We ran HSE06 on Cu substituting for Ag in AgGaSeTe (I212121) (12.5% Cu) and found that its theoretical largest energy gap near the Fermi level is 1.261 eV and its theoretical energy gap between occupied and unoccupied states is 1.261 eV.
When Fe_{Cu} (site 1 of 2) in Cu2 Ti1 (P6_3/mmc, hexagonal) (site fraction 1/24) is calculated with BEEF-vdW, the D(E) averaged from about 0.4 eV below to about 0.4 eV above EF is 1.031 states/eV per atom, the spin polarization P close to the Fermi level is 21.10 %, the total spin magnetic moment of the cell is 19.58 Bohr magnetons and the highest spin magnetic moment among all atomic sites is 1.760 Bohr magnetons.
We ran r²SCAN+SOC on a (110) slab of Mo1 Ta2 (I4/mmm, tetragonal) (6.8 Å slab) and found that its work function is 4.7 eV.
When a (110) slab of Mo2 Rh1 Ti2 (I4/mmm, tetragonal) (6.6 Å slab) is calculated with PBEsol, the D(E) averaged from about 0.2 eV below to about 0.2 eV above EF is 1.180 states/eV per atom.
When V_{Al}^{0} (next to 2 Al) in Al4 Ca5 (C2/m, monoclinic) (36-site supercell) is calculated with PBEsol, the D(E) averaged from about 0.4 eV below to about 0.4 eV above EF is 0.738 states/eV per atom.
We ran r²SCAN+rVV10 on Br1 Ca4 Cl3 S4 Tl4 (R3m, rhombohedral) and found that its V/N is 28 A^3/atom.
When a (11-20) slab of chromium aluminum carbide (Cr2AlC) (R-3m, rhombohedral) (7.0 Å slab) is calculated with LDA, the D(E) averaged from about 0.2 eV below to about 0.2 eV above EF is 0.850 states/eV per atom, the spin polarization P close to the Fermi level is 19.70 % and the highest spin magnetic moment among all atomic sites is 2.783 Bohr magnetons.
We ran rev-vdW-DF2 on Br1 I1 S2 Zr1 (P-1, triclinic) and found that its directionally averaged hole effective mass (harmonic mean) is 1.774 m₀.
When Mg_{i}^{0} in D019 Mg3Y (P6_3/mmc, hexagonal) (24-site supercell) is calculated with r2SCAN, the largest displacement magnitude among host-lattice atoms is 2.161 Å.
When the (11-20) surface of MgSc4PdCu2 (R-3m) (7.0 Å film) is calculated with PBEsol, the surface energy per unit area is 1.3 J m⁻².
We ran rev-vdW-DF2 on P1 Pt3 Sr1 (C2/m, monoclinic) and found that its D(E) averaged from about 0.4 eV below to about 0.4 eV above EF is 0.409 states/eV per atom.
We ran r2SCAN on Cu_{Ga}^{0} (site 3 of 3) in Ca2 Cu1 Ga4 Ni3 (P-4m2, tetragonal) (30-site supercell) and found that its D(E) averaged from about 0.4 eV below to about 0.4 eV above EF is 0.498 states/eV per atom.
When Br substituting for B in AlB2-type ZrB2 (P6/mmm) (1 in 16) is calculated with mBEEF, the D(E) averaged from about 0.4 eV below to about 0.4 eV above EF is 0.230 states/eV per atom.
When C_{i}^{0} in C4 Si2 Ta3 Ti3 (P-3m1, trigonal) (48-site supercell) is calculated with PBEsol, the D(E) averaged from about 0.4 eV below to about 0.4 eV above EF is 0.320 states/eV per atom.
We ran HSE06 on Ag1 La2 Pt3 Si4 (P-4m2, tetragonal) and found that its elastic constant C33 is 225.0 GPa, its elastic constant C44 is 82.56 GPa and its isotropic Poisson ratio (VRH) is 0.289.
When V_{Ge}^{0} (next to 5 Ge, 4 Nb and 1 Ti) in Ge6 Nb2 Ti1 (C222, orthorhombic) (36-atom simulation cell, with respect to the elemental phases) is calculated with HSE06 (remark: doubtful: it includes the strain energy of another functional's geometry), the formation energy E_f is 2.2 eV.